Relaxed structures from a DFT study of Fe on Ga's site near the interface of amorphous Al2O3 on amorphous InGa3Zn2O8

They can include metastable forms and reference structures, such as a clean host or a free molecule. Learned potentials proposed many of the starting structures, and made any amorphous part.

A periodic cell (Al52FeGa29In10O158Zn20, charge -1), relaxed in r2SCAN:
270
Lattice="11 0 0 0 11 0 0 0 25.3497" pbc="T T T"
Ga 8.361 3.89 0.23
O 7.863 9.368 0.225
O 0.279 9.893 0.272
In 2.507 3.893 0.431
Zn 7.565 0.325 0.719
Zn 3.599 0.666 0.68
O 5.619 7.181 0.759
Ga 9.58 9.079 0.925
Ga 5.536 5.227 0.971
Ga 3.411 7.328 1.02
O 5.777 3.181 1.211
O 8.933 5.449 1.164
O 3.676 5.458 1.159
O 1.493 7.714 1.201
In 10.964 6.176 1.253
O 8.976 2.804 1.608
O 2.98 2.28 1.673
Zn 10.922 2.85 1.693
O 3.286 10.084 1.717
O 0.348 0.967 1.756
Zn 1.43 9.71 1.895
O 8.974 10.543 2.133
O 6.266 0.34 2.179
O 0.772 4.45 2.323
O 9.848 7.784 2.322
Ga 6.027 2.083 2.623
O 5.988 5.494 2.814
Zn 8.284 6.384 2.779
O 3.904 7.803 2.791
O 7.244 7.98 3.124
Ga 10.273 0.367 3.164
Zn 8.701 3.643 3.286
Ga 5.6 7.276 3.337
Ga 3.83 9.838 3.447
Ga 2.812 2.003 3.455
In 7.274 9.999 3.475
O 0.369 9.822 3.591
O 7.27 2.436 3.941
O 4.636 2.522 3.868
Zn 4.758 4.558 3.918
O 0.937 6.708 3.871
Ga 10.698 8.065 3.951
O 2.846 0.329 4.109
Ga 1.253 4.798 4.076
O 9.993 1.86 4.27
O 8.706 5.214 4.304
Zn 2.777 7.128 4.367
O 5.401 9.751 4.386
O 1.741 2.934 4.574
O 3.089 5.197 4.673
O 8.665 10.673 4.912
O 2.938 8.916 5.046
Zn 1.589 10.353 5.13
Ga 8.291 1.505 5.216
O 5.12 7.215 5.167
Ga 5.471 2.423 5.575
O 5.884 4.238 5.627
O 9.993 7.987 5.61
O 0.504 4.684 5.818
Zn 10.694 2.889 5.872
Ga 4.616 8.86 5.988
O 6.634 1.111 6.109
In 7.79 4.966 6.213
Zn 4.785 5.846 6.415
O 8.748 2.837 6.501
In 2.422 3.859 6.54
Zn 10.736 6.331 6.567
O 4.024 2.432 6.734
In 9.093 9.554 6.689
O 0.509 10.305 6.661
O 4.513 10.458 6.992
O 7.046 9.148 7.155
O 0.953 2.446 7.441
O 1.357 7.072 7.371
Ga 6.292 10.799 7.44
O 9.19 5.716 7.456
O 6.297 6.014 7.639
O 3.607 5.108 7.743
Ga 0.845 8.744 7.726
Zn 1.481 0.558 7.787
O 4.198 8.058 7.811
O 8.809 0.214 8.099
O 10.114 8.804 8.427
Ga 4.431 1.939 8.455
In 8.038 2.203 8.492
O 6.117 1.203 8.695
Zn 2.858 6.716 8.679
Ga 3.84 9.811 8.686
In 6.173 7.83 8.773
O 1.992 9.591 8.84
O 3.142 0.76 8.918
O 7.145 4.004 9.045
Ga 5.473 4.847 8.961
Ga 0.384 2.74 9.218
Zn 8.808 5.099 9.223
O 9.659 3.207 9.518
O 4.498 3.331 9.639
O 5.522 9.758 9.556
O 0.237 0.871 9.688
O 1.627 3.962 9.82
Ga 9.573 10.938 9.806
O 7.797 7.357 9.938
Ga 9.529 7.905 9.908
O 4.917 6.305 10.003
O 10.083 6.208 10.294
Zn 1.886 0.073 10.387
O 2.039 6.988 10.516
Zn 6.255 0.276 10.599
O 8.197 1.012 10.568
Ga 3.108 3.359 10.835
O 9.839 9.471 10.964
In 0.77 5.432 11.152
O 3.033 9.83 11.259
O 2.386 1.792 11.503
Zn 7.942 6.286 11.634
In 9.142 2.578 11.678
Ga 4.635 6.288 11.837
Ga 2.287 8.282 11.827
O 5.229 1.185 11.953
O 10.945 3.599 12.022
O 8.192 4.42 12.102
O 3.572 4.666 12.055
Zn 3.685 0.225 12.471
O 6.258 6.687 12.511
O 10.317 1.056 12.792
Ga 1.073 1.589 12.833
Ga 9.925 9.052 12.813
O 3.588 7.457 12.889
O 8.862 7.562 12.889
O 0.766 8.391 12.983
O 0.745 5.691 13.27
O 2.016 0.114 13.494
Ga 6.292 1.595 13.45
O 5.988 3.487 13.647
O 8.168 2.242 13.722
Al 0.076 4.149 13.722
O 6.81 10.783 13.697
Zn 4.163 4.027 13.765
Al 7.705 4.079 13.758
Fe 7.232 7.491 13.971
O 1.284 2.905 14.071
Al 0.807 7.119 14.248
O 9.722 9.988 14.392
Ga 9.413 0.922 14.556
O 9.559 4.416 14.657
O 7.386 5.644 14.749
Al 3.826 7.5 14.705
O 4.203 5.651 14.966
O 5.692 7.557 15.148
O 3.409 9.295 15.053
Al 2.05 10.481 15.117
O 5.544 1.42 15.297
O 2.182 6.846 15.256
O 10.459 7.268 15.349
Al 6.565 10.955 15.393
O 3.289 3.424 15.54
Al 8.985 6.254 15.501
Al 5.795 5.793 15.736
O 10.526 2 15.811
Al 1.483 2.549 15.839
O 8.248 8.061 15.828
Al 2.593 5.162 15.869
Al 9.964 8.959 15.89
O 8.196 0.326 16.026
O 2.281 0.969 16.04
O 0.709 9.662 16.002
O 0.892 4.324 16.129
Al 4.796 2.718 16.227
Al 9.853 3.604 16.42
O 5.815 9.784 16.436
O 5.827 4.145 16.538
Al 6.636 8.178 16.678
Al 4.137 9.359 16.685
O 8.144 2.903 16.961
O 9.014 5.209 16.963
O 4.159 7.687 17.113
O 6.694 6.36 17.243
Al 7.359 4.453 17.403
Al 8.074 1.25 17.52
O 2.721 5.349 17.623
O 2.981 10.212 17.605
O 4.339 2 17.734
Al 1.215 9.634 17.725
O 1.609 2.543 17.811
Al 2.751 1.029 17.919
O 10.235 9.114 18.059
O 10.378 3.475 18.228
Al 1.263 4.375 18.212
Al 2.963 7.018 18.18
O 1.482 7.984 18.236
O 6.61 0.644 18.322
O 7.002 8.587 18.389
O 9.457 0.851 18.546
O 0.983 0.196 18.587
Al 0.022 1.827 18.586
O 0.194 5.754 18.564
Al 7.341 6.88 18.922
Al 10.836 7.45 18.946
Al 9.549 5.075 18.974
O 7.608 4.774 19.125
O 9.079 6.884 19.133
Al 5.201 1.572 19.238
Al 6.487 10.085 19.339
Al 9.549 10.243 19.335
O 3.471 0.909 19.697
O 4.864 9.35 19.68
O 3.536 6.835 19.823
O 1.948 4.268 20.036
O 6.039 2.93 20.144
O 6.06 6.469 20.091
O 8.049 10.067 20.227
O 0.573 1.878 20.286
Al 1.099 0.128 20.476
Al 6.245 4.723 20.522
O 5.818 0.48 20.63
O 2.214 9.717 20.596
O 9.884 4.701 20.691
O 0.294 7.488 20.67
Al 5.005 7.833 20.674
Al 3.885 10.455 20.692
Al 3.014 5.489 20.806
O 10.544 10.299 20.763
Al 1.405 3.055 21.225
O 4.452 4.618 21.391
Al 6.653 1.84 21.486
Al 0.141 5.829 21.538
Al 1.834 8.133 21.534
O 6.347 8.552 21.682
O 1.897 6.242 21.946
O 3.692 8.212 21.919
Al 7.696 9.564 21.896
O 8.334 2.347 21.981
O 7.271 4.89 22.042
O 2.776 2.45 22.244
Al 8.957 4.221 22.152
O 1.114 0.366 22.279
O 0.517 3.98 22.404
O 4.017 10.931 22.496
Al 10.724 10.159 22.585
Al 4.21 3.406 22.665
O 9.189 9.052 22.722
O 9.872 6.036 22.773
O 7.196 0.088 22.869
O 5.707 2.475 22.853
Al 2.576 0.826 23.042
O 0.905 8.804 23.041
Al 8.524 1.346 23.463
Al 6.652 5.766 23.461
O 5.075 6.38 23.475
Al 4.291 7.905 23.515
Al 5.469 10.793 23.544
Al 9.322 7.47 23.554
O 10.033 0.474 23.872
O 9.323 3.776 23.947
Al 0.09 3.97 24.073
O 7.658 7.102 24.066
O 5.448 9.141 24.189
O 4.094 3.489 24.428
O 2.157 0.564 24.7
O 2.953 8.007 24.659
Al 5.755 2.603 24.772
O 6.689 4.569 24.837
Al 1.124 8.376 24.786
O 5.174 0.87 24.908
O 7.586 1.916 24.87
O 0.964 5.169 25.007
O 10.334 7.696 24.997
O 0.553 2.597 25.089
Al 6.651 8.187 25.09
Al 0.444 0.749 25.226

A periodic cell (Al52FeGa29In10O158Zn20, charge +4, net moment 1 μB), relaxed in r2SCAN:
270
Lattice="11 0 0 0 11 0 0 0 25.3497" pbc="T T T"
O 7.932 9.376 0.237
Ga 8.387 3.862 0.262
O 0.351 9.928 0.333
In 2.577 3.897 0.451
Zn 7.684 0.36 0.68
Zn 3.671 0.652 0.724
O 5.653 7.155 0.697
Ga 9.656 9.097 0.929
Ga 5.583 5.206 0.985
O 9.012 5.441 1.057
Ga 3.482 7.327 1.065
O 5.854 3.184 1.222
O 3.727 5.454 1.206
In 0.035 6.194 1.203
O 1.572 7.741 1.242
O 9.079 2.747 1.566
O 3.042 2.273 1.682
Zn 0.011 2.891 1.728
O 0.466 1.008 1.844
O 3.337 10.089 1.77
Zn 1.488 9.709 1.985
O 6.33 0.339 2.079
O 9.075 10.56 2.124
O 0.837 4.516 2.3
O 9.897 7.765 2.288
Ga 6.015 2.039 2.624
Zn 8.346 6.343 2.694
O 6.012 5.458 2.841
O 3.999 7.806 2.825
O 7.292 7.939 3.09
Ga 10.348 0.371 3.199
Zn 8.742 3.454 3.284
In 7.339 9.977 3.33
Ga 2.758 1.932 3.444
Ga 5.666 7.224 3.386
Ga 3.872 9.862 3.499
O 0.406 9.815 3.675
Zn 4.719 4.474 3.843
O 4.605 2.452 3.863
O 1.007 6.771 3.943
Ga 10.708 8.067 3.925
O 7.241 2.365 3.971
Ga 1.274 4.865 4.059
O 2.787 0.288 4.185
O 8.761 5.111 4.166
O 9.918 1.815 4.306
O 5.503 9.905 4.346
Zn 2.853 7.17 4.39
O 1.713 2.975 4.499
O 3.133 5.219 4.711
O 8.584 10.612 4.922
O 3.157 8.903 5.124
O 5.273 7.245 5.235
Ga 8.187 1.411 5.291
Zn 1.671 10.139 5.272
O 9.843 7.906 5.496
Ga 5.375 2.325 5.588
O 5.793 4.165 5.641
Zn 10.628 2.932 5.761
O 0.465 4.711 5.782
Ga 4.977 9.007 5.92
In 7.731 4.864 5.961
O 6.551 1.103 6.248
Zn 4.722 5.795 6.33
O 8.667 2.839 6.507
In 2.37 3.796 6.46
Zn 10.598 6.32 6.454
In 8.8 9.313 6.559
O 3.883 2.312 6.703
O 0.608 10.072 6.84
O 6.766 8.951 7.011
O 4.56 10.286 7.228
O 0.871 2.45 7.301
O 8.919 5.842 7.253
O 1.036 7.136 7.481
Zn 1.347 0.596 7.633
O 3.504 5.071 7.704
Ga 6.36 10.742 7.711
O 6.054 5.918 7.751
O 8.332 0.11 7.96
Ga 0.506 8.716 8.122
Ga 4.203 1.725 8.404
In 7.839 2.276 8.447
Zn 2.588 6.622 8.441
O 9.64 8.89 8.497
O 3.956 7.991 8.602
O 2.909 0.463 8.844
O 5.942 1.285 8.813
In 6.067 7.743 8.771
Ga 5.218 4.693 8.912
Ga 0.165 2.638 9.033
Zn 8.732 5.172 8.991
Ga 3.951 9.778 9.079
O 10.974 0.777 9.244
O 6.998 4.043 9.335
O 9.529 3.324 9.399
O 4.226 3.193 9.539
O 5.852 9.815 9.534
Ga 9.383 10.778 9.531
O 1.439 3.71 9.822
O 1.027 9.154 9.817
O 10.052 6.274 10.039
O 7.548 7.135 10.071
Ga 9.208 7.878 10.068
Zn 1.56 0.048 10.405
O 8.205 1.073 10.403
O 5.132 5.869 10.444
O 2.075 6.516 10.422
Zn 6.356 0.358 10.649
Ga 2.925 3.135 10.825
O 3.238 9.72 10.915
In 0.416 5.144 10.996
Zn 6.983 5.485 10.989
O 9.314 9.496 10.987
Ga 1.981 8.319 11.214
Ga 3.608 6.059 11.414
O 2.603 1.496 11.473
In 8.927 2.63 11.55
O 0.172 0.327 11.943
O 10.759 3.332 12.002
O 3.295 4.388 12.131
O 8.143 4.541 12.105
O 5.487 0.87 12.266
Ga 10.386 9.79 12.481
Zn 4.019 10.608 12.479
O 3.128 7.425 12.55
O 0.599 8.337 12.616
Ga 1.495 1.166 12.901
O 5.234 8.877 12.932
O 0.516 5.482 13.064
O 7.876 8.474 13.162
O 8.257 1.677 13.464
O 2.43 10.777 13.646
Ga 6.354 1.684 13.652
O 6.233 3.569 13.705
Al 0.015 3.893 13.69
Zn 4.449 4.318 13.69
Al 7.813 4.423 13.831
Al 0.69 7.005 13.837
Fe 6.556 8.981 13.87
O 1.109 2.502 14.024
O 9.864 10.255 14.229
Al 3.571 7.475 14.257
O 9.421 3.965 14.524
O 4.694 6.14 14.452
O 6.625 10.528 14.462
Ga 9.279 0.954 14.841
O 7.531 5.852 14.845
O 2.086 6.641 14.908
O 10.336 7.35 14.893
O 3.536 9.012 15.134
O 3.403 3.772 15.324
O 6.243 8.06 15.295
O 5.572 1.663 15.395
Al 2.334 10.374 15.375
Al 10.179 9.054 15.51
O 0.689 4.212 15.705
Al 8.867 6.68 15.735
Al 1.266 2.391 15.815
Al 2.264 5.084 15.759
Al 5.859 6.231 15.78
O 2.354 1.036 16.018
O 10.466 1.915 16.004
O 0.764 9.644 16.034
O 8.179 0.444 16.234
Al 4.777 3.076 16.249
Al 6.38 0.364 16.292
Al 9.877 3.72 16.345
O 8.7 8.436 16.271
O 5.818 4.516 16.555
Al 4.243 9.046 16.78
O 8.2 3.105 16.912
O 9.212 5.366 16.891
O 5.794 9.841 16.911
Al 7.067 8.53 16.953
O 4.35 7.327 17.069
O 7.02 6.645 17.22
Al 7.45 4.679 17.3
O 2.987 10.133 17.34
O 2.518 5.27 17.485
Al 8.23 1.528 17.654
O 4.279 2.245 17.698
O 1.587 2.614 17.716
Al 1.215 9.602 17.811
Al 2.789 1.091 17.857
O 6.574 1.082 18.013
Al 3.019 6.847 18.12
O 10.438 3.552 18.22
O 1.611 7.912 18.193
Al 1.303 4.314 18.441
O 10.508 9.168 18.479
O 1.121 0.261 18.555
Al 0.08 1.856 18.57
O 9.526 0.933 18.66
O 7.227 8.643 18.696
O 0.324 5.745 18.819
Al 9.628 5.082 19.043
Al 10.955 7.477 19.018
Al 5.248 1.674 19.144
O 7.689 4.874 19.061
Al 7.479 6.879 19.062
O 9.226 6.887 19.258
Al 9.61 10.325 19.491
O 3.542 0.916 19.557
O 4.78 9.249 19.634
O 3.603 6.709 19.757
Al 6.5 9.802 19.852
O 2.086 4.172 20.086
O 6.119 6.457 20.137
O 6.127 2.908 20.178
O 0.649 1.927 20.258
O 8.14 10.314 20.399
Al 1.161 0.183 20.493
O 5.825 0.441 20.461
Al 6.268 4.691 20.556
Al 4.964 7.756 20.645
O 2.27 9.767 20.596
Al 3.952 10.516 20.61
O 9.915 4.632 20.752
Al 3.088 5.442 20.804
O 0.395 7.505 20.819
O 10.634 10.367 20.888
Al 1.522 2.975 21.303
O 4.509 4.61 21.407
O 6.447 8.755 21.413
Al 6.718 1.703 21.528
Al 0.138 5.683 21.648
Al 1.931 8.3 21.649
O 1.866 6.305 21.823
O 8.395 2.332 21.933
O 3.734 8.142 21.936
O 7.313 4.886 22.047
Al 7.819 9.669 22.034
Al 8.917 4.124 22.126
O 1.211 0.49 22.286
O 2.91 2.432 22.273
O 0.687 4.017 22.429
O 4.09 10.913 22.437
Al 4.315 3.409 22.697
Al 10.813 10.28 22.685
O 7.143 0.155 22.818
O 9.293 9.082 22.799
O 5.784 2.466 22.853
O 9.915 5.979 22.871
Al 2.693 0.82 23.084
O 1.024 8.928 23.103
O 5.152 6.385 23.359
Al 6.72 5.768 23.477
Al 5.503 10.805 23.55
Al 8.787 1.68 23.556
Al 9.394 7.47 23.599
Al 4.354 7.881 23.553
O 10.136 0.561 23.931
O 9.41 3.554 23.885
O 7.704 7.144 24.026
Al 0.173 3.954 24.091
O 5.552 9.121 24.11
O 4.181 3.533 24.448
O 2.24 0.529 24.724
O 3.023 7.998 24.682
Al 5.805 2.593 24.78
O 6.765 4.579 24.835
O 5.179 0.882 24.888
O 7.627 1.955 24.874
Al 1.218 8.44 24.852
O 1.042 5.184 24.972
O 10.442 7.729 24.995
O 0.668 2.611 25.125
Al 6.719 8.199 25.104
Al 0.562 0.773 25.314

A periodic cell (Al52FeGa29In10O158Zn20, charge +2, net moment 1 μB), relaxed in r2SCAN:
270
Lattice="11 0 0 0 11 0 0 0 25.3497" pbc="T T T"
O 7.912 9.361 0.247
Ga 8.389 3.873 0.268
O 0.358 9.929 0.329
In 2.591 3.891 0.412
Zn 7.608 0.323 0.616
Zn 3.688 0.659 0.706
O 5.687 7.163 0.74
Ga 9.653 9.101 0.914
Ga 5.595 5.212 0.969
O 8.995 5.455 1.081
Ga 3.476 7.322 1.052
O 5.866 3.18 1.214
O 3.735 5.452 1.183
In 0.021 6.201 1.201
O 1.566 7.737 1.237
O 9.083 2.768 1.582
O 3.051 2.284 1.675
Zn 0.018 2.903 1.711
O 0.47 1.019 1.837
O 3.332 10.118 1.783
Zn 1.487 9.701 1.97
O 6.325 0.337 2.083
O 9.074 10.556 2.119
O 0.803 4.533 2.322
O 9.895 7.777 2.291
Ga 6.026 2.043 2.618
Zn 8.346 6.348 2.715
O 6.003 5.45 2.839
O 3.986 7.81 2.812
O 7.298 7.933 3.143
Ga 10.346 0.382 3.18
Zn 8.745 3.467 3.295
In 7.343 9.975 3.319
Ga 2.755 1.939 3.431
Ga 5.657 7.224 3.357
Ga 3.867 9.881 3.506
O 0.409 9.825 3.67
Zn 4.71 4.47 3.837
O 4.607 2.449 3.855
Ga 10.707 8.081 3.925
O 7.243 2.366 3.971
O 1.004 6.783 3.965
Ga 1.266 4.873 4.066
O 2.789 0.307 4.201
O 8.744 5.114 4.195
O 9.916 1.808 4.315
O 5.503 9.905 4.342
Zn 2.855 7.179 4.385
O 1.716 2.98 4.495
O 3.126 5.222 4.703
O 8.571 10.61 4.926
O 3.149 8.917 5.117
O 5.245 7.244 5.216
Ga 8.179 1.408 5.294
Zn 1.663 10.153 5.272
O 9.832 7.908 5.492
Ga 5.364 2.316 5.586
O 5.778 4.157 5.638
Zn 10.607 2.932 5.776
O 0.455 4.705 5.786
Ga 4.973 9.004 5.917
In 7.707 4.864 5.989
O 6.54 1.095 6.241
Zn 4.702 5.796 6.317
O 8.653 2.832 6.515
In 2.359 3.782 6.462
Zn 10.585 6.318 6.45
In 8.791 9.313 6.56
O 3.874 2.303 6.7
O 0.583 10.075 6.829
O 6.758 8.941 7.005
O 4.557 10.286 7.223
O 0.856 2.445 7.307
O 8.92 5.827 7.266
O 1.038 7.145 7.446
Zn 1.322 0.588 7.652
O 3.493 5.068 7.689
O 6.043 5.911 7.73
Ga 6.353 10.735 7.714
O 8.322 0.105 7.962
Ga 0.489 8.71 8.107
Ga 4.191 1.714 8.405
Zn 2.574 6.617 8.434
In 7.835 2.276 8.471
O 9.627 8.878 8.491
O 3.956 7.986 8.557
O 2.899 0.449 8.832
O 5.932 1.278 8.811
In 6.061 7.73 8.77
Ga 5.204 4.691 8.906
Ga 0.156 2.644 9.049
Zn 8.72 5.185 9.021
Ga 3.94 9.764 9.083
O 10.961 0.779 9.249
O 6.978 4.045 9.321
O 9.518 3.328 9.407
O 4.206 3.192 9.523
O 5.85 9.802 9.527
Ga 9.372 10.78 9.542
O 1.43 3.726 9.811
O 1.026 9.153 9.79
O 10.071 6.29 10.027
O 7.556 7.095 10.043
Ga 9.202 7.878 10.081
Zn 1.561 0.035 10.422
O 8.195 1.079 10.402
O 5.116 5.876 10.434
O 2.071 6.497 10.385
Zn 6.333 0.36 10.657
Ga 2.909 3.133 10.822
O 3.232 9.696 10.905
In 0.407 5.152 11.017
Zn 6.952 5.469 11.018
O 9.309 9.5 10.983
Ga 1.958 8.304 11.2
O 2.559 1.496 11.437
Ga 3.586 6.041 11.423
In 8.944 2.602 11.598
O 0.169 0.318 11.956
O 10.772 3.346 12.009
O 3.316 4.364 12.126
O 8.155 4.535 12.09
O 5.449 0.822 12.256
O 3.017 7.372 12.542
Ga 10.373 9.784 12.503
O 0.577 8.334 12.588
Zn 4.072 10.438 12.551
Ga 1.522 1.142 12.911
O 0.542 5.498 13.071
O 7.803 8.433 13.113
O 5.02 8.722 13.159
O 8.273 1.641 13.456
Ga 6.346 1.584 13.677
O 6.257 3.506 13.653
Al 0.056 3.905 13.713
Zn 4.48 4.29 13.709
O 2.439 10.751 13.656
Al 7.821 4.386 13.823
Al 0.783 7.024 13.848
Fe 6.546 9.004 13.874
O 1.148 2.501 14.011
Al 3.754 7.596 14.17
O 9.864 10.24 14.243
O 4.726 6.119 14.408
O 9.438 3.937 14.505
O 6.535 10.604 14.485
O 7.567 5.834 14.811
Ga 9.297 0.95 14.857
O 2.18 6.679 14.895
O 10.39 7.354 14.896
O 3.496 9.023 15.225
O 3.402 3.771 15.335
O 6.243 8.031 15.331
O 5.561 1.694 15.425
Al 2.338 10.383 15.406
Al 10.194 9.045 15.536
O 0.716 4.235 15.669
Al 5.91 6.232 15.722
Al 8.896 6.677 15.713
Al 1.312 2.424 15.811
Al 2.305 5.136 15.753
O 2.377 1.053 16.022
O 10.499 1.925 15.988
O 0.76 9.677 16.058
O 8.189 0.443 16.238
Al 6.373 0.344 16.259
Al 4.772 3.082 16.278
Al 9.887 3.714 16.339
O 8.703 8.419 16.262
O 5.832 4.513 16.519
Al 4.231 9.059 16.849
O 8.206 3.103 16.892
O 9.219 5.353 16.862
Al 7.043 8.51 16.926
O 5.787 9.851 16.944
O 7.034 6.606 17.209
O 4.356 7.355 17.158
Al 7.455 4.681 17.287
O 2.983 10.176 17.396
O 2.547 5.277 17.486
Al 8.216 1.533 17.65
O 4.272 2.268 17.739
O 1.595 2.636 17.718
Al 1.213 9.613 17.838
Al 2.791 1.095 17.876
O 6.566 1.089 18.006
O 10.438 3.556 18.207
Al 3.009 6.856 18.156
O 1.619 7.938 18.221
Al 1.318 4.347 18.444
O 10.5 9.189 18.476
O 1.106 0.283 18.564
Al 0.081 1.876 18.572
O 9.52 0.96 18.659
O 0.319 5.775 18.723
O 7.195 8.623 18.676
Al 9.646 5.113 19.007
Al 7.469 6.872 19.035
O 7.686 4.852 19.055
Al 10.943 7.5 19.081
Al 5.256 1.662 19.159
O 9.203 6.89 19.205
Al 9.613 10.346 19.476
O 3.54 0.908 19.586
O 4.765 9.25 19.625
O 3.58 6.705 19.804
Al 6.487 9.8 19.824
O 2.08 4.215 20.107
O 6.121 6.452 20.132
O 6.15 2.899 20.188
O 0.66 1.941 20.259
O 8.133 10.299 20.364
Al 1.151 0.189 20.496
O 5.847 0.441 20.463
Al 6.304 4.686 20.539
Al 4.952 7.75 20.621
O 2.229 9.747 20.598
Al 3.905 10.474 20.615
O 9.964 4.708 20.718
O 0.348 7.506 20.809
Al 3.087 5.46 20.905
O 10.597 10.438 20.895
Al 1.504 3.008 21.299
O 4.551 4.608 21.418
O 6.441 8.756 21.402
Al 6.758 1.705 21.521
Al 0.216 5.811 21.609
Al 1.873 8.171 21.602
O 8.434 2.367 21.947
O 3.735 8.172 21.916
O 7.356 4.896 22.039
O 1.966 6.229 22.012
Al 7.823 9.669 21.999
Al 9.013 4.202 22.119
O 1.211 0.479 22.296
O 2.899 2.451 22.275
O 0.601 3.965 22.427
O 4.086 10.924 22.436
Al 4.332 3.395 22.677
Al 10.82 10.265 22.666
O 7.151 0.148 22.801
O 9.283 9.091 22.803
O 5.8 2.45 22.853
O 9.943 5.958 22.874
Al 2.69 0.831 23.07
O 1.012 8.904 23.098
O 5.168 6.405 23.416
Al 6.732 5.764 23.453
Al 4.334 7.893 23.523
Al 5.511 10.802 23.518
Al 8.834 1.731 23.563
Al 9.41 7.467 23.566
O 10.152 0.574 23.947
O 9.409 3.578 23.933
O 7.722 7.135 24.013
Al 0.174 3.979 24.089
O 5.547 9.121 24.101
O 4.2 3.51 24.438
O 2.254 0.55 24.723
O 3.034 8.023 24.693
Al 5.827 2.585 24.763
O 6.769 4.583 24.83
Al 1.217 8.434 24.829
O 5.221 0.86 24.894
O 7.642 1.953 24.872
O 1.045 5.19 24.995
O 10.429 7.731 24.995
O 0.681 2.628 25.129
Al 6.712 8.18 25.072
Al 0.565 0.78 25.294
